Calculated properties

InGa2P3 (Cm) | r2SCAN | average distance d_avg from P to the 4 nearest atoms 2.425 angstrom
orthorhombic In2Ga2As3P (Fmm2) | PBEsol | average distance d_avg from P to the 4 nearest atoms 2.465 angstrom
orthorhombic InGaAsP (I212121) | PBEsol | average distance d_avg from P to the 4 nearest atoms 2.458 angstrom
In4Ga2P3Sb3 (C2) | PBEsol | average distance d_avg from P to the 4 nearest atoms 2.509 angstrom
orthorhombic In8AsPSb6 (Imm2) | r2SCAN | average distance d_avg from P to the 4 nearest atoms 2.647 angstrom
monoclinic Ga5AlP6 (Cm) | PBE | average distance d_avg from P to the 4 nearest atoms 2.384 angstrom
Zr2As3PS12 (Pm) | PBE | average distance d_avg from P to the 4 nearest atoms 2.135 angstrom | average distance d_avg from As to the 4 nearest atoms 2.272 angstrom
Ga5PN3As (Cm) | PBE | average distance d_avg from P to the 4 nearest atoms 2.325 angstrom | average distance d_avg from N to the 4 nearest atoms 2.041 angstrom
Ga5P4As (Cm) | PBE | average distance d_avg from P to the 4 nearest atoms 2.390 angstrom
Ga4AlP4Sb (Cm) | PBEsol | average distance d_avg from P to the 4 nearest atoms 2.375 angstrom
monoclinic AlGaPSb (Pm) | PBE | average distance d_avg from P to the 4 nearest atoms 2.465 angstrom
monoclinic Al5Sb2PAs2 (Cm) | PBEsol | average distance d_avg from P to the 4 nearest atoms 2.413 angstrom | average distance d_avg from Sb to the 4 nearest atoms 2.633 angstrom